Simulation summary

1. an adlayer of atomic O on Al/Sc-terminated Al3Sc(111), 1.16 nm² cell: r2SCAN+rVV10//rev-vdW-DF2 (remark: not checked against measurements; may be far too high, as forms that rebuild the surface were set aside) average formation energy per adsorbed species at 14.6 per square nanometre, relative to O2 in the gas phase -4.99 eV
2. (0001)-oriented β-Si3N4 covered by NH2 and NH species at respective areal densities of 6.0 and 6.0 per nm², etch step (*N)2(*NH)SiH + HF(g) → (*N)2(*NH)SiF + H2(g) (HF replacing H), simulation box with 1.50 nm² in-plane area: HSE06-D3(BJ)//r2SCAN+rVV10 with a ωB97M-V cluster correction (remark: not checked against measurements) adsorption energy ΔE_ads of the unreacted species (more negative = more strongly bound) -0.49 eV, ΔE (separated reactants → separated products) -1.53 eV, relative energy of the adsorbed product state (separated reactants = 0) -1.60 eV, desorption energy E_des of the volatile product 0.08 eV
3. Mo-doped β-Ga2O3 (C2/m, 8.33% of Ga sites substituted, 3.2×10²¹ cm⁻³), charge-neutral periodic doping, site bonded to 6 oxygen atoms, cell fixed to the undoped r2SCAN lattice, no spin-orbit interaction: LAK on r2SCAN geometries (remark: not checked against measurements) magnetic moment per dopant atom 3 Bohr magnetons, μ(Mo) 2.54 Bohr magnetons, magnetic moment on the atoms neighboring Mo 0.14 Bohr magnetons
4. (2×1) Si0.5Ge0.5(100) with one hydrogen atom chemisorbed on each atom of the surface dimers, etch step (*Si)Si(OH)3 + H2O(g) + H2O(g) → *SiH + H2O(g) + Si(OH)4(g) (H2O breaking the last Si-Si back bond, with a second H2O as the proton's relay; once the site has reacted with 2 H2O), cleaving the 2.36 Å bond of the Si initially bound to O (1.63, 1.64, 1.65 Å) and a second Si (2.36 Å), 1.22 nm² slab cell: r2SCAN+rVV10 (remark: its k-points omit Γ, so the gap may be too wide; may include the relief of strain in an etched pit; one random arrangement of the alloy) position of the slab's highest occupied electronic level after the step and loss of any gaseous product (vacuum level set to zero) -5.07 eV, lowest unoccupied orbital energy ε_LUMO of the slab relative to E_vac (post-step, any volatile product removed) -3.24 eV
5. m-Hf0.5Zr0.5O2 (space group P21/c) with substitutional Gd at 6.25% and Ti at 3.12% of cation sites plus charge-compensating vacancies at 1.56% of O sites, cell and ions relaxed to zero stress, single Zr15Hf14Gd2TiO63 SQS cell: r2SCAN+rVV10 effective coordination number of Gd 6.7, average bond length of Gd 2.287 Å, effective coordination number of Hf 6.6, average bond length of Hf 2.126 Å, effective coordination number of Zr 6.6, average bond length of Zr 2.139 Å
6. amorphous Ga-Zn-O with Ga:Zn = 1:1, Zn atom (bonded to 4 O; 3.17 Å from the defect) at an O vacancy holding one H (charge -1; as H on metal; the missing O was bonded to 3 Ga; nearest metals Ga at 1.8 Å, Ga at 1.9 Å, Ga at 2.3 Å, Zn at 3.1 Å and Zn at 3.2 Å): LAK on r2SCAN geometries (remark: such values missed their lab check; a learned potential made the glass; metals trap two of the electrons, and in HSE06 such forms are almost never as stable as charge +1) C_Q (e²qQ/h) of ⁶⁷Zn -22.0 MHz
7. bixbyite In2O3 [Ia-3], Mo on In's site, on the In site with 6 O neighbours at a mean 2.19 Å, net spin 0 μB at charge +3 and 1 μB at charge +2: HSE06 (remark: such energies were too low in their lab check) vertical emission energy for radiative capture of an electron by the defect in charge state +3 0.09 eV, vertical photoionization energy for electron emission from charge state +2 1.88 eV
8. CNH(ads) → CN(ads) + H(ads) on NiSi(010) (Ni/Si termination, b < a < c): r2SCAN+rVV10//rev-vdW-DF2 (remark: the same calculation in rev-vdW-DF2 missed its lab check) activation energy from the adsorbed reactant 0.93 eV
9. the Σ77 (645)[11-2] symmetric tilt grain boundary in diamond-cubic Si: HSE06 (remark: not checked against measurements; may depend on the cell's size) grain boundary energy per unit area 0.834 J/m2
10. α-quartz SiO2 [P3221], C on Si's site, charge -1, spin 1/2, about C1 symmetry, nucleus: C with 3 O at 1.33 to 1.36 Å, part of the defect and with the most spin: PBEsol on HSE06 geometries (remark: this charge is never the stable one) A_iso(¹³C) 374 MHz, axial component b of the carbon-13 hyperfine tensor (A∥ = a + 2b) 65.6 MHz, Voronoi spin population of the atom 0.620 electrons
11. clean Mo(110) surface, reaction MoO2Cl2 → MoO2Cl2* (between the inhibitors) at a full inhibitor layer of butanal (bound by butanal → C4H7O* + ½ H2; 5.9 per nm²), surface cell area 1.54 nm², p = 10 Pa: transition-state theory on rev-vdW-DF2//r2SCAN+rVV10 (remark: not checked against measurements; from a constrained structure, not a true saddle; the adsorbed precursor is ionized, so this holds only at about one per cell; the top may be a constrained point on the way into the layer; with estimated vibrations) kB T² d ln k/dT for the reaction from the adsorbed state at 400 °C 1.41 eV, common logarithm of the forward reaction rate coefficient (per second, from the adsorbed state) at 400 °C 1.3
12. reaction Al(acac)Cl2* → Al(acac)Cl* + Cl* on Al-terminated θ-CuAl2(001), acac: acetylacetonate: rev-vdW-DF2 Al–Cl distance in the transition state, breaking bond 4.25 Å, magnitude of the TS imaginary frequency with the slab atoms held fixed 50 1/cm, zero-point energy correction to the forward activation energy -0.01 eV
13. bare (-111) surface of monoclinic HfO2, C atom (bonded to 3 H and C; 1.9 Å above the adsorbate-free surface's top heavy atom; one of 2 alike) of intact adsorbed AlEt3, areal coverage of 0.76 per square nanometer: PBEsol ΔSCF on r2SCAN+rVV10 geometries (remark: not checked against measurements) C 1s binding energy shift relative to C bonded to 3 H and C in gas-phase AlEt3 -0.69 eV
14. extra H atom at an interstitial site near the amorphous HfO2/amorphous In3GaZn2O8 interface, depth of 0.8 Å in amorphous In3GaZn2O8 from interface 2, 1 O neighbor(s) in charge state +1, 1 In neighbor(s) in charge state -1: HISS (remark: one site in one model; shallow levels aren't counted) lowest-formation-energy charge state across the whole amorphous In3GaZn2O8 band gap 1 e
15. gaseous HfCl4(PH3)⁺, doublet, cation of: tetrachloro(phosphine)hafnium: ωB97X-D3(BJ) minimum Hf–Cl distance between central atom and ligand 2.284 Å, largest Hf–Cl separation between centre and ligand 2.332 Å, hafnium–phosphorus distance 3.059 Å, minimum bond angle θ(Cl–Hf–Cl) 104 deg, max. bond angle Cl-Hf-Cl 115 deg, smallest Cl–Hf–P valence angle 65 deg
16. a free-standing (10-10) film of 6 cation layers cut from wurtzite (P63mc) ZnO, at +2% biaxial strain, bare: r2SCAN+rVV10 (remark: not checked against measurements) cation layer 1 effective coordination number (layers numbered from the surface, mean of top and bottom) 3.4, cation layer 2 effective coordination number (layers numbered from the surface, mean of top and bottom) 4.0, cation layer 3 effective coordination number (layers numbered from the surface, mean of top and bottom) 4.0
17. the aqueous cleavage of the Si-O bond of SiF3-OSiH3 (a cluster model of SiO2) by NH3, 3 further explicit waters, etchant at 1 mol/L, associative path: LC-ωPBE-D3(BJ)/SMD//B3LYP-D4 (remark: this method missed its lab check) free energy of the Si–O bond-breaking transition state TS4 relative to the isolated reactants at 25 °C 21.5 kJ mol⁻¹, ΔG of the product complex vs. separated reactants (25 °C) -1.6 kJ mol⁻¹
18. gaseous NH2CH2CH2NH2, 10 Pa in 100 Pa of N2: unimolecular rate theory on CCSD(T)//PBE0-D3(BJ) (remark: the same calculation in ωB97M-V missed its lab check on main-group rates) log10(k_max / s⁻¹) for total one-step unimolecular decomposition at 100 °C, with k_max an upper bound -25.1, log10(k_max / s⁻¹) for total one-step unimolecular decomposition at 200 °C, with k_max an upper bound -15.7, log10(k_max / s⁻¹) for total one-step unimolecular decomposition at 300 °C, with k_max an upper bound -9.6, log10(k_max / s⁻¹) for total one-step unimolecular decomposition at 400 °C, with k_max an upper bound -5.4, lower-limit temperature for total one-step unimolecular decomposition at 0.01 s⁻¹ 520 °C
19. isolated neutral B–K diatomic system, lowest state found, head-on (180° c.m. scattering), c.m. energies: scalar-relativistic CCSD(T) (remark: not checked against measurements) internuclear separation at closest approach for E = 1000 eV 0.2994 Å, internuclear separation at closest approach for E = 3000 eV 0.1718 Å
20. reaction Co(iPr-dad)2* → Co(CH3CH(CH3)NCHCHNC(CH3)CH3)(iPr-dad)* + H* on Al/Co-terminated CoAl(110), iPr-dad: 1,4-diisopropyl-1,4-diazabutadiene: harmonic transition-state theory on RPBE//rev-vdW-DF2 (remark: the program warned about an electronic state; the reactant is unbound in this method, so this means little) log10 of the forward rate constant in s⁻¹ at 200 °C 9.9, log10 of the forward rate constant in s⁻¹ at 300 °C 10.5, log10 of the forward rate constant in s⁻¹ at 400 °C 10.9
21. dissociative ionization of gaseous MoOClBr into MoOBr + Cl⁺ + 2 e⁻ by electron impact: B2GP-PLYP-D3(BJ)//ωB97X-D3(BJ) (remark: not checked against measurements) 0 K thermochemical limit for the reaction 17.35 eV
22. P42/nmc tetragonal ZrO2, Sc on 6.25% of cation sites, compensating O vacancies on 1.56% of O sites, film constrained in plane to the (111) net of the polar phase, biaxially strained by -2%, own lowest-energy orientation, alloy modeled by one Zr30Sc2O63 SQS: r²SCAN (remark: not checked against measurements) pseudocubic lattice parameter, shortest axis 5.084 Å, median of the three pseudocubic lattice parameters 5.090 Å, max(apc, bpc, cpc) 5.215 Å
23. Ti_1 on Ir(111): r2SCAN+rVV10 (remark: this method missed its lab check on metal adatoms) adsorption energy relative to the free atom (negative = bound) -6.432 eV
24. the aqueous cleavage of the Si-O bond of Si((CH2)3NH2)(OH)2-OSiH3 (a cluster model of a low-k film or a silane's monolayer) by water, 3 further explicit waters, in pure water, associative path: ωB97M-V/SMD//B3LYP-D4 (remark: this method missed its lab check) Gibbs free energy of activation ΔG‡ at 25 °C for the greatest climb from the reactants or any previously reached minimum 64.5 kJ mol⁻¹, log10 of the reaction rate per bond in 1/s from the Eyring equation for pure water at 25 °C 1.5